## LaScCu2O2Te2 (P4mm)
hybrid DFT (HSE06) results
volume: 18.8 Å³/atom

## Cu2TlAlTe4 (I-42m)
DFT-PBEsol results
volume: 28.7 Å³/atom

## NaRuF₆ (P312)
DFT (LDA) results
volume: 13.0 Å³/atom

## ordered GaSe₀.₅S₀.₅ (P3m1), +1.5% uniaxial strain parallel to [11̄00]
DFT (LDA) results
volume: 22.3 Å³/atom

## Cd₃Sn₃BiAs₂Sb₃ (Cm)
PET-OMAD-S (machine-learned potential) results
volume: 32.3 Å³/atom

## ZnCdSn3O8 (Cm)
DFT (r2SCAN) results
volume: 13.0 Å³/atom

## W₂VMoC₄ (R3m)
SevenNet-l3i5 (machine-learned potential) results
volume: 10.2 Å³/atom

## TiRuAu₂ (P4/mmm)
hybrid DFT (HSE06) results
volume: 15.5 Å³/atom

## MnBeZn₂O₄ (I4̄2m), -1.6% uniaxial strain parallel to [110]
r2SCAN+rVV10 results
volume: 10.4 Å³/atom

## Ba₂IrO₄ (I4/mmm), under biaxial strain of +0.5% in the (110) plane
HSE12+SOC results
volume: 15.3 Å³/atom

## ordered Ti₀.₅Zr₀.₅O₂ (Pmc2₁)
MACE-MPA-0+D3(BJ) (machine-learned potential) results
volume: 18.4 Å³/atom

## TlGaSSe (P6₃mc), under biaxial strain of +1.2% in the (0001) plane
HSE06+D3(BJ) results
volume: 25.0 Å³/atom

## K₂CdSnCl₆ (R3̄)
hybrid DFT (HSE06) results
volume: 30.0 Å³/atom

## Zn₃Al (C2/m), under biaxial strain of +1% in the (010) plane
r2SCAN+D4 results
remark: doubtful: the k-mesh, or the interpolation on it, may be too coarse
volume: 14.9 Å³/atom

## YPd₂Al (R3̄m)
DFT (r2SCAN) results
volume: 18.8 Å³/atom

## ordered Sn₀.₁₂₅Si₀.₈₇₅ (R3m), under biaxial strain of -2% in the (0001) plane
PET-MAD-S 1.6 (machine-learned potential) results
volume: 21.1 Å³/atom

## ScCuOS (R3̄m)
MACE-MPA-0 (machine-learned potential) results
volume: 13.8 Å³/atom

## GeSiC (P3m1), P = 6 GPa
GFN1-xTB (tight binding) results
volume: 14.6 Å³/atom

## SnGe₄S₂Se₃ (R3m)
PET-OMat-S (machine-learned potential) results
volume: 23.7 Å³/atom

## Pt₂CuAl (Cmmm)
GAM results
volume: 14.3 Å³/atom

## HfSnS₄ (P3m1)
rev-vdW-DF2 results
volume: 22.9 Å³/atom

## AgCuAl2Te4 (I-4)
PET-OMAD-S (machine-learned potential) results
volume: 28.5 Å³/atom

## PtPdTe₄ (P3̄m1)
PET-OMat-S (machine-learned potential) results
volume: 25.8 Å³/atom

## TiTa₂Al₂ (P4/mbm)
hybrid DFT (HSE06) results
volume: 16.7 Å³/atom